Simulation summary

Crystal & Space group & Theory & Spin polarisation of the current [%] & Lowest plasma frequency of any direction [eV] & Highest plasma frequency of any direction [eV] & Resistivity times mean free path [10⁻¹⁶ Ω m²] & Resistivity times mean free path, along the best axis [10⁻¹⁶ Ω m²] & Resistivity times mean free path, along the worst axis [10⁻¹⁶ Ω m²] \\
\hline
RbMnTe2 & I-4m2 & r2SCAN meta-GGA & 100 & 1.51 & 2.45 & 44.6 & 35.7 & 88.9 \\
FeCoP & Pnma & r2SCAN meta-GGA & 50 & 2.17 & 2.33 & 33.0 & 25.1 & 47.1 \\
MnPd3N & Pm-3m & r2SCAN meta-GGA & 0.0 & 3.87 & 3.87 & 13.8 & 13.8 & 13.8 \\
L12 TaCo3 & Pm-3m & r2SCAN meta-GGA & -38 & 4.10 & 4.10 & 11.4 & 11.4 & 11.4 \\